First-principles data

We ran hybrid DFT (HSE06) on the S(Si) defect in 4H-silicon carbide [No. 186] (ground-state structure at each charge state q) (remark: the same atoms are lower as another defect; not checked against measurements) and found that its thermodynamic transition level ε(+1/0) relative to the valence band maximum at a hydrostatic volumetric strain of -1.5% is 2.180 eV, its thermodynamic transition level ε(+1/0) relative to the valence band maximum at a hydrostatic volumetric strain of +1.5% is 2.087 eV, its thermodynamic transition level ε(+1/0) relative to the valence band maximum under +2% biaxial strain in the (001) plane is 1.865 eV, its Fermi level above E_V at which the stable charge state changes between +1 and 0, for the lowest-energy defect orientation at -1% strain under uniaxial stress along [100] is 2.072 eV and its Fermi level above E_V at which the stable charge state changes between +1 and 0, for the lowest-energy defect orientation at +1% strain under uniaxial stress along [100] is 2.045 eV.
We ran RPBE//rev-vdW-DF2 on the reaction CH2C(CH)O* + O* → CH2C(C)O* + OH* on Rh(111) and found that its E_a relative to separately adsorbed reactants is 1.36 eV.
When the gas-phase oxidative addition IrCp(CO) + CH3OH → IrH(CH3O)Cp(CO) is calculated with ωB97X-D3(BJ), the O···H separation in the product after cleavage of this bond is 2.46 Å, the MBO of the broken O–H bond in the product is 0.00, the new Ir–O bond length in the product is 2.01 Å, the Mayer bond order of the product's new iridium–oxygen bond is 0.69, the new Ir–H bond length in the product is 1.58 Å and the Mayer bond order of the product's new iridium–hydrogen bond is 0.88.
We ran DD-r2SCAN on the Ti(Hf) defect in monoclinic hafnium oxide (N↑ − N↓ equivalent to 1 μB at q = -1 and 2 μB at q = -2) (remark: such barriers missed their lab check, and real ones can be far lower) and found that its classical e⁻ capture barrier (CCD curve crossing, q_initial = -1) is 0.00 eV and its nonradiative electron capture barrier in the Marcus approximation, charge state -1 before capture is 0.00 eV.
When the Tiᵢ defect in wurtzite indium nitride [No. 186] is calculated with r2SCAN with HSE06 band edges + a hydrogenic model with r2SCAN's band mass (remark: an unsure finite-size correction; a lower state may be missing; less sure for a partly filled d or f shell; this method missed its lab check), the (4+/3+) level relative to the valence band maximum is 0.59 eV, the (4+/3+) level's depth below the conduction band minimum is 0.09 eV, the (3+/2+) level relative to the valence band maximum is 0.63 eV, the (3+/2+) level's depth below the conduction band minimum is 0.05 eV, the (2+/1+) level relative to the valence band maximum is 0.66 eV and the (2+/1+) level's depth below the conduction band minimum is 0.02 eV.
We ran DFT (r2SCAN) on an O atom (bonded to 2 In and 1 Ga; 2.78 Å from the defect) at an O vacancy holding one H (charge +1; as H on metal; the missing O was bonded to 1 In, 2 Ga and 1 Zn; nearest metals Ga at 1.8 Å, In at 2.0 Å, Ga at 2.5 Å, Zn at 2.6 Å and Ga at 3.7 Å) in amorphous indium gallium zinc oxide with an atomic ratio of In:Ga:Zn = 1:2:1 (remark: not checked against measurements; a learned potential made the glass; without the cell's charged background, about 0.2 eV higher per unit of positive charge; with the core hole its sign may differ) and found that its initial-state O 1s binding energy relative to the average for oxygen in the defect-free film is -0.30 eV and its O 1s binding energy shift in the initial-state approximation, relative to the same atom without the defect is 0.03 eV.
We ran optB88-vdW//rev-vdW-DF2 on cyclo[CH(SiCl₂)CHCHCHCH](ads) → C5H5(ads) + SiCl₂(ads) over Si-terminated CoSi₂ (111) (remark: the same calculation in rev-vdW-DF2 missed its lab check) and found that its transition-state energy relative to the adsorbed reactant is 0.51 eV.
When O_i at the Σ9(221)[11̄0] STGB in RuAl (CsCl type) (solute concentration per unit boundary area: 3.75 nm⁻²) is calculated with DFT (r2SCAN), the smallest distance between an oxygen atom and any aluminum atom is 1.87 Å, the smallest distance between an oxygen atom and any ruthenium atom is 2.09 Å, the Q_Bader of solute O is -1.42 e and the normal expansion relative to the clean grain boundary is 0.19 Å.
We ran r2SCAN molecular dynamics on one impact of a neutral 25 eV Ar atom on initially bare Cu(111), after adding 9.1 Cl per nm² (incident along the normal, aimed at a point 0.1 Å from the middle of the widest gap between the top atoms, on a line that passes 0.09 Å from Cu 0.5 Å below the top and 1.39 Å from Cu 2.5 Å below the top, slab at 0 K) (remark: not checked against measurements; one trajectory, not a mean) and found that its KE of reflected Ar is 3.41 eV, its kinetic energy of reflected argon normalised to its impact energy (E/E_0) is 13.6 %, its polar emission angle of reflected argon, measured from the target normal is 0 degrees and its lab-frame scattering angle of reflected Ar w.r.t. its incident direction is 180 degrees.
When a Si atom (bonded to 4 N at 1.71 to 1.78 Å; 5.9 Å from the defect's centre; 5.0 Å into the amorphous Si3N4 from the interface at the N face (000-1) of Al0.25Ga0.75N) at interstitial H (charge +1; 1.5 Å into the amorphous Si3N4 from the interface at the metal face (0001) of Al0.25Ga0.75N) in a stack of Si₃N₄/Al₀.₂₅Ga₀.₇₅N stack with interfaces on the polar Al₀.₂₅Ga₀.₇₅N faces is calculated with HSE06 ΔSCF (remark: atoms' shifts narrowly missed their lab check; one small model of the interface; the frozen core made Si's shifts 12% too large in test molecules), the E_B(Si 2p, with defect) − E_B(Si 2p, same atom without defect) is 0.24 eV.
When the gas-phase reaction Co2(CO)8 → 2 Co(CO)4 is calculated with a collision-limit estimate on r2SCAN-D4//PBE0-D3(BJ) (remark: not checked against measurements; the dimer is a loose pair), the log10 of an upper bound on the high-pressure rate constant in s⁻¹ at 200 °C is 7.5, the log10 of an upper bound on the high-pressure rate constant in s⁻¹ at 300 °C is 9.9 and the log10 of an upper bound on the high-pressure rate constant in s⁻¹ at 400 °C is 11.6.
When the gas-phase dissociative electron attachment e⁻ + TiMeF3 → TiMeF2⁻ + F is calculated with B2GP-PLYP-D3(BJ)//ωB97X-D3(BJ) (remark: not checked against measurements; a ground state's spin is unsure), the thermochemical threshold at 0 K is 5.22 eV.
When a Zn atom (bonded to 1 H at 1.68 Å and 3 O at 1.92 to 2.06 Å; bonded to the added H; 0.3 Å into the amorphous InGa3Zn2O8 from the interface) at an O vacancy with added 2 H (charge +2; 0.9 Å into the amorphous InGa3Zn2O8 from the interface) in a stack of non-crystalline Al₂O₃ layer over a non-crystalline InGa₃Zn₂O₈ underlayer is calculated with r2SCAN ΔSCF on HSE06 geometries (remark: atoms' shifts narrowly missed their lab check; one small model of the interface; includes a wider rearrangement of the stack), the Zn 2p chemical shift from the average binding energy in the bulk-like region of the amorphous InGa₃Zn₂O₈ in the absence of the defect is 1.41 eV.
We ran r2SCAN with HSE06 band edges on the Feᵢ defect in wurtzite zinc oxide [No. 186] (remark: a lower state may be missing; less sure for a partly filled d or f shell; an unsure finite-size correction; the host's gap may be too narrow) and found that its (3+/2+) level relative to the valence band maximum is 1.07 eV and its (3+/2+) level's depth below the conduction band minimum is 1.47 eV.
When (La,Si):ZrO₂, tetragonal P42/nmc, 6.25% La plus 3.12% Si cation-site substitution with compensating vacancies on 1.56% of O sites (fully relaxed Zr₂₉La₂SiO₆₃ supercell, one special quasi-random structure) is calculated with r2SCAN+rVV10, the Born effective charge Z* of La (average) is 4.25 e, the Born effective charge Z* of Zr (average) is 5.39 e, the Born effective charge Z* of Si (average) is 3.77 e and the Born effective charge Z* of O (average) is -2.68 e.
We ran PBEsol on rescaled r2SCAN geometries (VASP) on interstitial Au at the (111) extrinsic stacking fault in silicon [No. 227] (defect charge of +1) (remark: not checked against measurements) and found that its E_seg at the lowest-energy site in or beside the fault (negative means bound) is -0.133 eV.